First-principles data

1. YAl2Sc4N7 (C2/m): GGA-PBEsol (remark: doubtful: it includes the strain energy of another functional's geometry) energy of mixing from Y3Sc4N7 and Al3Sc4N7 in the C2/m structure 72.04 meV/atom